Simulation summary

ScMnRu (space group Imma)
functional: DFT-r2SCAN
bandwidth of hyperbolic dispersion: 0.00 eV
interband ε2 averaged over 800–2500 nm: 42

CsYIn₂Br₆ (space group R3)
functional: r2SCAN+rVV10
number of 5p electrons per cesium atom in filled states: 6.0
centroid of the occupied Cs 5p PDOS (E_VBM = 0): -7.65 eV
number of 4d electrons per yttrium atom in filled states: 1.6
number of 5s electrons per indium atom in filled states: 1.9
centroid of the occupied In 5s PDOS (E_VBM = 0): -2.28 eV
number of 5p electrons per indium atom in filled states: 0.8

Cs₂KNaS₂ (space group Ibam)
functional: r2SCAN+rVV10 shifted to the HSE06 gap
n∞: 1.90
ε∞: 3.62
refractive index n (λ = 589 nm): 1.98
Δn (long-wavelength limit): 0.028
Δn(589 nm): 0.030
Abbe number: 16

Sr3In2Ga2 (space group C2/m)
functional: DFT-r2SCAN
shear elastic modulus: 24.8 GPa
E-modulus: 60.6 GPa
Poisson's coefficient ν: 0.22
density ρ: 4.82 g cm⁻³
K: 35.8 GPa
elastic anisotropy index Aᵁ: 0.67

InSnP14 (space group Pnma)
functional: DFT-r2SCAN
orbital-resolved DOS at EF for In 5s (eV⁻¹ per In atom): 0.49
orbital-resolved DOS at EF for In 5p (eV⁻¹ per In atom): 0.22
orbital-resolved DOS at EF for Sn 5s (eV⁻¹ per Sn atom): 0.012
orbital-resolved DOS at EF for Sn 5p (eV⁻¹ per Sn atom): 0.37
orbital-resolved DOS at EF for P 3p (eV⁻¹ per P atom): 0.23

Cs₂BaCeO₄ (space group P2/m)
functional: DFT-r2SCAN
number of 4f electrons per cerium atom in filled states: 0.9
centroid of the occupied Ce 4f PDOS (E_VBM = 0): -0.67 eV
number of 2p electrons per oxygen atom in filled states: 5.0
centroid of the occupied O 2p PDOS (E_VBM = 0): -1.06 eV

Pt₂Ga₁₃ (space group P1̄)
functional: DFT-r2SCAN
D(EF): 0.30 per eV per atom

Sc4Ge2O (space group I4/mmm)
functional: DFT-r2SCAN
real part of the dielectric function at 633 nm: 7.9
Im(ε) at 633 nm: 14